Computed values

formula; space group; system; method; remark; result
hexagonal La2O3; P-3m1; Al on La's site next to interstitial O, charge +1, spin 1/2, about C1 symmetry, nucleus: La with 7 O at 2.34 to 2.82 Å, 5.02 Å from the atom with the most spin; HSE06 hybrid DFT; -; "Voronoi spin population of the atom 0.001 electrons; site-projected net spin of p character (PAW sphere) 0.001 electrons"
zircon-type ZrSiO4; -; H interstitial defect next to an O-site vacancy (H_{i}–V_{O}), charge -2, spin 1/2, about C1 symmetry, nucleus: Zr with 1 H at 2.02 Å and 7 O at 2.11 to 2.33 Å, 3.15 Å from the atom with the most spin; PBEsol on HSE06 geometries; -; Voronoi spin population of the atom 0.193 electrons
beta-silicon nitride; -; Pd atom occupying a Si lattice site (PdSi), charge -2, spin 1, about Cs symmetry, nucleus: Si with 4 N at 1.66 to 1.75 Å, 3.19 Å from the atom with the most spin, mean of 2 alike; PBEsol on HSE06 geometries; -; Voronoi spin population of the atom 0.016 electrons
zinc-blende GaAs; F-43m; Be on Ga's site next to a vacancy of As, charge -1, spin 1/2, about Cs symmetry, nucleus: Ga with 4 As at 2.45 to 2.46 Å, 4.14 Å from the atom with the most spin; PBEsol on HSE06 geometries; this charge is never the stable one; Voronoi spin population of the atom 0.025 electrons
HfSiO4; I41/amd; P on Si's site next to Ti on Hf's site, charge 0, spin 1/2, about C2v symmetry, nucleus: O with 1 Si at 1.63 Å, 1 Ti at 2.09 Å and 1 Hf at 2.21 Å, 2.09 Å from the atom with the most spin, mean of 2 alike; r²SCAN on HSE06 geometries; -; Voronoi spin population of the atom 0.015 electrons
3C-silicon carbide; #216; P atom occupying a Si lattice site next to a B atom occupying a C lattice site (PSi–BC), 3C polytype, charge +1, spin 1/2, about Cs symmetry, nucleus: Si with 3 C at 1.89 Å and 1 B at 1.95 Å, 1.95 Å from the atom with the most spin; r²SCAN on HSE06 geometries; probably depends on the cell's size; Voronoi spin population of the atom -0.001 electrons
monoclinic hafnium dioxide; #14; Ta atom occupying a Hf lattice site next to a Sr atom occupying a Hf lattice site (TaHf–SrHf), charge 0, spin 1/2, about C1 symmetry, nucleus: Sr with 7 O at 2.32 to 2.47 Å, part of the defect, 2.37 Å from the atom with the most spin; r²SCAN on HSE06 geometries; -; Voronoi spin population of the atom 0.017 electrons
monoclinic zirconium oxide; #14; Tc atom occupying a Zr lattice site (TcZr), charge -1, spin 1, about C1 symmetry, nucleus: Zr with 7 O at 2.05 to 2.27 Å, 3.18 Å from the atom with the most spin; DD-PBE0 on HSE06 geometries; -; Voronoi spin population of the atom 0.002 electrons
c-silicon; -; Pt on a lattice site next to In on a lattice site (PtSi–InSi), charge 0, spin 1/2, about Cs symmetry, nucleus: Si with 4 Si at 2.35 to 2.36 Å, 3.76 Å from the atom with the most spin, mean of 2 alike; r²SCAN on HSE06 geometries; -; Voronoi spin population of the atom 0.027 electrons
C-type yttrium(III) oxide; -; Zr atom occupying an Y lattice site next to a F atom occupying an O lattice site (ZrY–FO), charge +1, spin 1/2, on the Y site with 6 O at a mean 2.28 Å, about C1 symmetry, nucleus: Y with 6 O at 2.25 to 2.34 Å, 3.48 Å from the atom with the most spin; PBEsol on HSE06 geometries; -; Voronoi spin population of the atom 0.005 electrons
orthorhombic disilicon dinitride oxide (Si2N2O); #36; vanadium atom occupying a Si lattice site, charge 0, spin 1/2, about C1 symmetry, nucleus: Si with 1 O at 1.62 Å and 3 N at 1.71 to 1.73 Å, 2.97 Å from the atom with the most spin; HSE06 hybrid DFT; -; "Voronoi spin population of the atom 0.003 electrons; s contribution to the site's PAW-sphere spin magnetisation 0.002 electrons; site-projected net spin of p character (PAW sphere) 0.002 electrons"
HfZrO4; Pc; Rh on Hf's site, polar orthorhombic phase, Hf and Zr in alternate (001) planes, charge +1, spin 1, about C1 symmetry, nucleus: Zr with 7 O at 2.06 to 2.28 Å, 3.64 Å from the atom with the most spin; PBEsol on HSE06 geometries; -; Voronoi spin population of the atom 0.007 electrons